Calculated properties

We ran DFT-r2SCAN on N on O's site in amorphous In-Ga oxide (In:Ga = 1:2) (at an O site originally bonded to Ga at 1.84 Å, In at 2.11 Å, In at 2.19 Å) (remark: a learned potential made the glass; not checked against measurements, and a related check on crystals missed; one site in one model) and found that its O vacancy filling energy relative to ½N₂ (q = 0 empty, q = -1 filled, EF at the CBM, negative if exothermic) is 0.08 eV and its O vacancy filling energy relative to ½N₂ (q = +2 empty, q = -1 filled, EF at the CBM, negative if exothermic) is -0.98 eV. We ran HSE06+D3(BJ) on an O vacancy with added H near the interface of amorphous HfO2 on monolayer WSe2 (2.0 Å into the a-HfO₂ from interface 1) (remark: one site in one model; the defect moves or rebonds away from this site; includes a wider rearrangement of the stack; a lower structure may be missing; the passivant doesn't stay bonded at the defect; a nearby site is lower; a lower state of another sort isn't counted; an unsure charge correction; not checked against measurements) and found that its binding energy (positive if bound) relative to interstitial H 5.3 Å into the amorphous HfO2 (Fermi level at the VBM of monolayer WSe2) is 0.47 eV. When yttrium substituting for strontium (Y_Sr) in cubic strontium titanium trioxide is calculated with DFT-r2SCAN, the Bader charge on Y for defect charge state q = +1 is 2.28 e. We ran ωB97X-D3(BJ) on gaseous AlMe(NHtBu)⁻ (singlet, anion of: (tert-butylamido)(methyl)aluminium) and found that its E_ZPE is 4.679 eV. When the polar Pca2₁ phase of HfO₂ with 18.8 cat.% Ga and compensating vacancies on 4.69% of O sites (fully relaxed, one Hf₂₆Ga₆O₆₁ special quasirandom structure (SQS), single-domain, x_1 along the long axis and x_3 along P, with P referenced to fluorite) is calculated with DFT-r2SCAN (remark: not checked against measurements), the elastic modulus C11 is 277 GPa, the elastic modulus C22 is 345 GPa, the elastic modulus C33 is 332 GPa, the elastic modulus C23 is 112 GPa, the elastic modulus C13 is 78 GPa and the elastic modulus C12 is 117 GPa. We ran rev-vdW-DF2 on r²SCAN+rVV10 geometries on one N2 molecule in amorphous phase of Si₂N₂O (min.-energy site, 1 cell, d(center–nearest atom) = 2.38 Å in pristine glass, min. contact d(N···O) = 2.51 Å) (remark: not checked against measurements; a learned potential made the glass; for the intact gas, which may also react with the glass) and found that its solution energy (relative to the free gas, negative if bound) is 0.91 eV. When a single gas-phase pair of neutral Cl and Co atoms (lowest-energy state found, with respect to the isolated atoms) is calculated with scalar-relativistic CCSD(T) (remark: not checked against measurements), the potential energy of interaction with the atoms 0.2 Å apart is 8743.9 eV, the potential energy of interaction with the atoms 0.25 Å apart is 5469.9 eV, the potential energy of interaction with the atoms 0.3 Å apart is 3573.3 eV, the potential energy of interaction with the atoms 0.35 Å apart is 2401.5 eV, the potential energy of interaction with the atoms 0.4 Å apart is 1662.4 eV and the potential energy of interaction with the atoms 0.45 Å apart is 1191.1 eV. When the reaction Mg(C5H5)2(g) + NH2* → NH(MgC5H5)* + C5H6(g) (exchange with a surface group; the two bonds swap partners) at a surface Al atom on otherwise H-covered AlN(0001) (H on three top atoms in four, a neighbouring Al bears H, 1.00 nm² cell) is calculated with ωB97M-V//r²SCAN+rVV10 (remark: not checked against measurements; the surface rearranged as it relaxed), the binding energy before reaction (negative if bound) is -1.31 eV, the energy of reaction between isolated reactants and isolated products is -0.08 eV, the ΔE_rxn from the separated reactants to the adsorbed products, prior to desorption is -0.76 eV and the energy needed to release the adsorbed product into the gas phase is 0.68 eV. When a C atom (in C6H18HfN3; bonded to 3 H and N; one of 6 alike) of the adsorbed product of the step S-H* + Hf(NMe2)4 → S-Hf(NMe2)3* + HNMe2 on zinc-blende ZnS(110), with one H2S for each top Zn, a third of them split into SH and H (coverage 0.82 per nm²) is calculated with PBEsol ΔSCF on r²SCAN+rVV10 geometries (remark: its lab check passed, but had no case like this; the surface is metastable, as it has a lower form; the product may have lower forms), the binding energy Eb of the carbon 1s level with respect to the vacuum level of the surface without adsorbates (calibrated to one measured line) is 290.21 eV. When a single gas-phase pair of neutral Zn and Sn atoms (spin-polarized (unrestricted), lowest state found) is calculated with scalar-relativistic r²SCAN (remark: spin-contaminated, so the true ground state's may differ), the number of spin-up minus spin-down electrons with the atoms 0.35 Å apart is 0.00. We ran PBEsol ΔSCF on r²SCAN+rVV10 geometries on a Cl atom (bonded to B; one of 3 alike) of intact adsorbed BCl3 on α-quartz SiO₂(0001) with a geminal silanol surface concentration of 9.7 × 10¹⁴ cm⁻² (surface coverage 0.70 nm⁻²) (remark: not checked against measurements) and found that its ΔBE(Cl 2p3/2) vs. Cl bonded to B in BCl₃(g) is -2.01 eV. We ran DFT-r2SCAN on a-Ga₂O₃ + 1 H2O (incorporated molecularly or as 2 OH) (at a site beside a void where it rests at charge 0 as two hydroxyls, with O bonded to Ga at 1.89 Å, Ga at 1.92 Å, and O bonded to Ga at 1.93 Å, Ga at 2.14 Å, Fermi level at the conduction band minimum, against water vapour) (remark: a learned potential made the glass; not checked against measurements, and a related check on crystals missed; without dispersion; one site in one model) and found that its charged-state formation energy (q = 0) is -1.72 eV. We ran DFT-HSE06 on tetragonal (P42/nmc) ZrO2 with Cr on 18.8% of the cation sites and compensating vacancies on 4.69% of the O sites (stress-free, one quasi-random Zr26Cr6O61 cell) (remark: not checked against measurements; the tetragonal cell is distorted, and is tetragonal only on average) and found that its shortest pseudocubic lattice parameter is 5.039 Å, its intermediate pseudocubic lattice parameter is 5.076 Å and its longest pseudocubic lattice parameter is 5.105 Å. We ran harmonic transition-state theory on rev-vdW-DF2 on the reaction NH2NH* → NH2* + NH* on Rh(211) (remark: this method missed its lab check on barriers) and found that its log10(k1/s⁻¹), forward step, T = 200 °C is 7.9, its log10(k1/s⁻¹), forward step, T = 300 °C is 8.9, its log10(k1/s⁻¹), forward step, T = 400 °C is 9.6 and its log10(k_rev/s⁻¹) at 300 °C, per site at unit coverages is -5.7. We ran optB88-vdW//r²SCAN+rVV10 on the reaction Hf(NMe2)4 → Hf(NMe2)3* + NMe2* (Hf(NMe2)4 = tetrakis(dimethylamido)hafnium) at a full inhibitor layer of pyridine (bound by pyridine → C5H4N* + ½ H2; 4.7 per nm²), less one molecule per cell, on bare W(110) (1.48 nm² cell) (remark: not checked against measurements; the inhibitors move aside, over an unknown barrier) and found that its ETS relative to the separated reactants is 1.97 eV, its activation barrier from the adsorbed state is 3.01 eV, its change in transition-state energy on inhibition, inhibited minus uninhibited, most favourable site on each surface is 4.93 eV and its reaction energy to the adsorbed products, relative to the separated reactants is 0.63 eV. We ran r²SCAN+rVV10 on one Fe atom on free-standing monolayer 1H-WSe2 with two neighbouring Se vacancies in the upper face (where it lands from below) (remark: this method missed its lab check) and found that its height above the mid-plane of the sheet is -2.63 Å. When the gas-phase reaction GaMe(OMe)2 → GaMe(OMe) + OMe is calculated with CCSD(T)//PBE0-D3(BJ) (remark: not checked against measurements), the reaction enthalpy for bond cleavage at 298 K is 388.8 kJ/mol. When the insertion RhCl(PF₃)₂(g) + SiH₂(g) → Rh(SiH₂Cl)(PF₃)₂(g) is calculated with CCSD(T)//ωB97X-D3(BJ) (remark: the same calculation in ωB97M-V missed its lab check on activation energies; its basis overbinds saddles with such heavy atoms, so the barrier is probably too low), the ΔH‡(298 K) relative to separated reactants on the singlet surface is -194.9 kJ/mol. We ran LAK + Landauer transport on B at the (101̄2)[12̄10] symmetric tilt boundary in hexagonal close-packed Ru (interstitial segregant, 2.92 atoms/nm² of boundary) (remark: the same calculation in r2SCAN missed its lab check on pure metals' clean boundaries; may not be converged) and found that its segregation-induced change in GB specific resistance is -0.001 fΩ m², its area-specific resistance is 0.549 fΩ m², its 1 − T̄ (T̄ = mean electron transmission probability) is 48.9 % and its ballistic Landauer conductance per unit area is 0.8906 ×10¹⁵ S/m². We ran optB88-vdW//r²SCAN+rVV10 on the reaction [C4H9S]* + MoCp2H2 → H* + [C4H9S]MoH(C5H5)2 (MoCp2H2 = bis(cyclopentadienyl)dihydridomolybdenum) at a full inhibitor layer of butanethiol (bound by BuSH → C4H9S* + ½ H2; 5.9 per nm²) on bare molybdenum(110) (1.54 nm² surface unit cell) (remark: not checked against measurements; a higher saddle may lie on the way; other bonds change too; the top may be a constrained point on the way into the layer) and found that its ETS relative to the separated reactants is 5.08 eV. We ran r²SCAN+rVV10 on anatase TiO2 with 2 Sc for Ti and 1 O vacancy in 8 formula units (lowest arrangement found, stress-free, space group P1) (remark: not checked against measurements; the anatase cell is probably only metastable; the anatase cell is partly reconstructed) and found that its shortest lattice parameter is 3.406 Å, its second-longest lattice constant is 3.649 Å, its longest cell parameter is 10.757 Å, its unit-cell volume per formula unit (V/Z) is 32.18 Å³ and its maximum deviation of the atoms from their ideal crystallographic positions is 1.34 Å. When gaseous BMe3(OH2) (name: aquatrimethylboron) is calculated with PBE0-D3(BJ)//ωB97X-D3(BJ) (remark: not checked against measurements; the ion is at best metastable), the vertical detachment energy (VDE) of the anion as a loosely bound fragment complex is 3.16 eV. We ran DFT-r2SCAN on C migration by the vacancy mechanism in anatase TiO2 (space group I41/amd) (path: the lowest for long-range travel along one line, on O's site, paired with a vacancy of O, charge 0) (remark: a rival form or path lies close; not checked against measurements) and found that its minimum eigenvalue of ΔPij = Pij(saddle) − ⟨Pij(ground state)⟩, averaged over orientations, P being the elastic dipole tensor (positive for expansion) is -2.2 eV, its intermediate principal component of the activation elastic dipole, saddle point minus orientation-averaged ground state (positive if it expands the crystal) is 1.0 eV and its largest eigenvalue of ΔPij = Pij(saddle) − ⟨Pij(ground state)⟩ averaged over orientations (positive for lattice expansion) is 6.7 eV. We ran ωB97M-V/C-PCM//B3LYP-D4 on the aqueous oxidation of the Ge-H bond of GeH2(SiH3)-H (a cluster model of SiGe) by H2O2 (3 further explicit waters, etchant at 1 mol/L, one-step oxidation) (remark: this method missed its lab check; the change with temperature is unreliable; B3LYP-D4 and ωB97M-V disagree, so the saddle may be misplaced; probably too high, as this functional overestimates saddles with a long O-O bond; ωB97M-V's barriers for Ge and SiGe are far above those from measured etch rates) and found that its per-bond log10 TST rate (rate in s⁻¹) for 1 M etchant at T = 80 °C is -14.3. When gaseous Zn(NiPr2) (name: (diisopropylamido)zinc) is calculated with r²SCAN-D4//ωB97X-D3(BJ) (remark: not checked against measurements), the vertical ionization potential is 7.04 eV, the vertical electron affinity is 0.98 eV, the electron affinity (adiabatic) is 1.23 eV and the anion vertical detachment energy is 1.62 eV. We ran DFT-r2SCAN on a Zn atom (bonded to 4 O; to 5 O without the defect; 2.17 Å from the defect) at an O vacancy (charge +2; the missing O was bonded to 2 Ga and 1 Zn; nearest metals Ga at 1.9 Å, Ga at 2.0 Å, Zn at 2.2 Å, Zn at 3.1 Å and Ga at 3.2 Å) in amorphous gallium zinc oxide with an atomic Ga:Zn ratio of 1:1 (remark: not checked against measurements; a learned potential made the glass; without the cell's charged background, about 0.2 eV higher per unit of positive charge; with the core hole its sign may differ) and found that its initial-state contribution to the Zn 1s binding energy shift from the average over Zn atoms in the defect-free film is 0.09 eV and its Zn 1s binding energy shift in the initial-state approximation, relative to the same atom without the defect is 0.69 eV. When Pd₃B (space group #62) is calculated with optB88-vdW//rev-vdW-DF2 (remark: not checked against measurements; counts from a falsely ferromagnetic state of an element), the ΔfH at T = 298 K within the harmonic approximation is -0.240 eV per atom. We ran one-shot HSE06 on r²SCAN+rVV10 orbitals and geometries on an unsupported (1̄01) nanosheet comprising 8 cationic layers of m-HfO₂ (P21/c) (adsorbate density 5 H₂O/35 Å² on each face) (remark: this method missed its lab check; some molecules are loosely bound and turn easily; sensitive to the arrangement of H; the k-mesh can miss a band edge) and found that its ionisation energy from the bulk band edge (face with the higher vacuum level) is 6.81 eV and its depth of the bulk valence band maximum below the lower of the two surface vacuum levels is 6.70 eV. When a carbon–boron defect pair (Cᵢ–B_Si) in 4H-carborundum (4H polytype, charge 0, Cs symmetry, atom: the defect's B, with 3 C as neighbours) is calculated with DFT-r2SCAN, the maximum eigenvalue of the atom's 3×3 on-site Hessian block (all other atoms frozen) is 45.9 eV/Å², the second-largest eigenvalue of the single-atom Hessian (all other atoms frozen) is 27.3 eV/Å² and the lowest eigenvalue of the single-atom Hessian (all other atoms frozen) is 14.6 eV/Å². When 3-layer MoS₂ with AbA BcB CaC stacking (anions in capital letters, lowest plane first, electric field D/ε0 applied along the stacking axis, positive bottom to top, atoms not allowed to move) is calculated with rev-vdW-DF2 (remark: not checked against measurements), the out-of-plane electronic polarizability per unit area divided by ε_0 (slope of potential step vs. field) is 15.69 Å. When a-HfO₂/a-InGaZnO₄ interface with a nearby oxygen vacancy (6.3 Å into the a-InGaZnO₄ from interface 1) is calculated with DFT-HSE06 (remark: one site in one model; one charge is only metastable; the glass itself may hold the carrier; a nearby site is lower; a lower state of another sort isn't counted; a lower structure may be missing; this method missed its lab check), the thermodynamic transition level ε(+2/+1) relative to the valence band maximum of amorphous InGaZnO₄ is 3.21 eV. When a peroxide defect formed by hole self-trapping (charge state +2) in amorphous In-Ga-Zn-O (In:Ga:Zn = 1:1:4) (within a few Å of a VBM O site, initial bonds: O–Zn 1.87 Å, O–Zn 1.94 Å, O–Zn 1.96 Å) is calculated with DFT-r2SCAN (remark: a learned potential made the glass; not checked against measurements, and a related check on crystals missed; one site in one model), the (+2/0) thermodynamic transition level below the conduction band edge is 1.21 eV and the (+2/0) thermodynamic transition level above the valence band edge is 0.05 eV.